Computed values

Within DFT (PBEsol), the (010) surface of monoclinic HfO2 (space group P21/c) (5.2 Å film) is found to have a surface energy per unit area of 2.69 J/m2.
The (110) facet of face-centered cubic nickel (3.7 Å thick) was studied in MEAM (force field), where its surface energy per unit area equals 2.10 J/m2. In experiments on Ni (Fm-3m), the mean surface energy is 2.28 J/m² (crystal-vapor).
Within PBE+D3(BJ), the (010) facet of beta-NaFeO2-type magnesium silicon nitride (13.0 Å thick) (remark: doubtful: it includes the strain energy of another functional's geometry) is found to have a surface energy per unit area of 2.43 J/m2.
Within rVV10, the (001) facet of δ-hafnium mononitride (13.5 Å thick) (remark: doubtful: it includes the strain energy of another functional's geometry) is found to have a surface energy per unit area of 1.67 J/m2.
The (10-10) facet of CHf2N (space group P-3m1) (8.2 Å thick) was studied in DFT (PBEsol), where its surface energy per unit area equals 2.77 J/m2.
The (11-20) facet of AlCuNi (space group P3m1) (8.0 Å thick) was studied in PET-OMat-S (machine-learned potential), where its surface energy per unit area equals 1.55 J/m2.
Within WC, the (001) surface of Fe2Si (space group I4/mmm) (13.2 Å film) (remark: doubtful: it includes the strain energy of another functional's geometry) is found to have a surface energy per unit area of 3.04 J/m2.
The (010) surface of InGaN2 (space group Pmc21) (17.7 Å film) was studied in MACE-MPA-0 (machine-learned potential), where its surface energy per unit area equals 1.32 J/m2.
The (11-20) facet of HgMnSeTe (space group P3m1) (4.4 Å thick) was studied in DFT (PBEsol) (remark: not the ground state), where its surface energy per unit area equals 0.25 J/m2.
Within SevenNet-0 (machine-learned potential), the (110) facet of ClFNa2 (space group P4/mmm) (13.3 Å thick) is found to have a surface energy per unit area of 0.06 J/m2.
The (11-20) surface of In2PSb (space group P3m1) (8.7 Å film) was studied in PET-OMAD-S (machine-learned potential), where its surface energy per unit area equals 0.39 J/m2.
The (001) facet of rock salt aluminium nitride (22.2 Å thick) was studied in MACE-MPA-0+D3(BJ) (machine-learned potential), where its surface energy per unit area equals 1.95 J/m2.
Within DFT (PBEsol), the (100) facet of Si2Sn (space group I4/mmm) (8.3 Å thick) is found to have a surface energy per unit area of 0.90 J/m2.
The (0001) surface of corundum-type In2O3 (space group R-3c) (9.7 Å film) was studied in DFT (r2SCAN) (remark: doubtful: it includes the strain energy of another functional's geometry), where its surface energy per unit area equals 1.35 J/m2.
Within PET-OMat-S (machine-learned potential), the (100) facet of GeSiTi (space group Fdd2) (6.1 Å thick) is found to have a surface energy per unit area of 1.70 J/m2.
Within Stillinger-Weber (force field), the (11-20) facet of CdHgS2 (space group P3m1) (8.4 Å thick) is found to have a surface energy per unit area of 0.79 J/m2.